Calculated properties

* Ca2ScVO6 (I4/m): GGA-PBE average volume per atom 11.7 Å3/atom